r²SCAN gives Zn2AuInO4 (P-6m2) a mass that the first step gives off as Zn of 12.9 %.